- CaNi3B (space group P4mm): HSE N(E) within ~0.2 eV of E_F 0.433 states/eV per atom
- ordered ZrTaSe0.75S0.25 (space group I4mm): rVV10 N(E) within ~0.4 eV of E_F 0.566 states/eV per atom, Voigt–Reuss–Hill shear modulus 49.16 GPa, aggregate Young's modulus Y (VRH) 122.3 GPa, elastic constant C11 269.9 GPa, elastic constant C12 27.07 GPa, elastic constant C13 43.83 GPa
- La3InO (space group P4/mmm): r²SCAN volume 26 Å3/atom
- La2LuScO6 (space group P21/c): r²SCAN lowest ω_opt(Γ) (< 0 if imaginary) 81.36 cm-1, orientationally averaged electronic relative permittivity ε_r,∞ 4.496, polarization-averaged long-wavelength refractive index 2.120